monoclinic ZrO2 in P21/c, C on O's site next to Mg on Zr's site; r2SCAN meta-GGA; minimum energy found with respect to the nearest pair for charge -4 and defect–defect distance 4.63 Å: -0.70 eV; minimum energy found with respect to the nearest pair for charge -4 and defect–defect distance 4.94 Å: -0.74 eV
cassiterite (SnO2), In substitutional on Sn paired with an O vacancy defect; r2SCAN meta-GGA; minimum energy found with respect to the nearest pair for charge +1 and defect–defect distance 3.61 Å: 0.62 eV; minimum energy found with respect to the nearest pair for charge +1 and defect–defect distance 3.81 Å: 0.47 eV; minimum energy found with respect to the nearest pair for charge +1 and defect–defect distance 4.26 Å: 0.59 eV; minimum energy found with respect to the nearest pair for charge +1 and defect–defect distance 4.67 Å: 0.35 eV; minimum energy found with respect to the nearest pair for charge +1 and defect–defect distance 4.83 Å: 0.57 eV
wurtzite GaN in P63mc, Li substitutional on Ga paired with a Sn substitutional on Ga; r2SCAN meta-GGA; minimum energy found with respect to the nearest pair for charge -1 and defect–defect distance 4.5 Å: 0.29 eV
β-Ga2O3 in C2/m, Cl substitutional on O paired with a Si substitutional on Ga; r2SCAN meta-GGA; minimum energy found with respect to the nearest pair for charge +2 and defect–defect distance 3.3 Å: -0.77 eV; minimum energy found with respect to the nearest pair for charge +2 and defect–defect distance 3.55 Å: -0.75 eV; minimum energy found with respect to the nearest pair for charge +2 and defect–defect distance 4.29 Å: -0.78 eV; minimum energy found with respect to the nearest pair for charge +2 and defect–defect distance 4.49 Å: -0.85 eV
monoclinic HfO2 in P21/c, Al on Hf's site next to Sn on Hf's site; r2SCAN meta-GGA; minimum energy found with respect to the nearest pair for charge -1 and defect–defect distance 4.54 Å: 0.06 eV
cubic CaF2, O substitutional on F paired with an Y substitutional on Ca; r2SCAN meta-GGA; minimum energy found with respect to the nearest pair for charge 0 and defect–defect distance 4.51 Å: 0.64 eV
diamond-cubic Ge in Fd-3m, Al on Ge's site next to Sb on Ge's site; r2SCAN meta-GGA; minimum energy found with respect to the nearest pair for charge 0 and defect–defect distance 4.01 Å: 0.18 eV; minimum energy found with respect to the nearest pair for charge 0 and defect–defect distance 4.71 Å: 0.21 eV; minimum energy found with respect to the nearest pair for charge 0 and defect–defect distance 5.68 Å: 0.24 eV